Computed values

tetragonal SrC2 (space group I4/mmm), -1.2% biaxial strain in the (110) plane
functional: DFT-PBEsol
E_strain: 3.598 meV/atom
average of the two in-plane principal stresses (tension taken as positive): -2.089 GPa

2H-TaSe2, uniaxially strained by +0.8% along [1-100]
functional: rev-vdW-DF2
density of electronic states g(E) within roughly 0.2 eV on either side of the Fermi level: 0.837 states/eV per atom
E_strain: 0.595 meV/atom
uniaxial stress (tension positive): 1.074 GPa

CdGa2S4 (space group P-42m, #111)
functional: DFT-r2SCAN
total (electronic + ionic) dielectric constant: 8.8
expt.: CdGa2S4 (I-4): static permittivity = 12.3 (in the basal plane, 300 K)

TaZrSi (space group Fmmm, #69)
functional: r²SCAN+SOC
density of electronic states g(E) within roughly 0.2 eV on either side of the Fermi level: 0.528 states/eV per atom